HSE06 on r2SCAN+rVV10 geometries run on a free-standing (101) film of 8 cation layers cut from polar orthorhombic (Pca21) ZrO2, polar axis c, at -3% biaxial strain, with 1 × (OH⁻ added on the positive face and H⁺ added on the negative face) per 35 Å² cell (remark: not checked against measurements; sensitive to the arrangement of H) finished: ΔE_vac (P+ surface minus P− surface) = -0.02 eV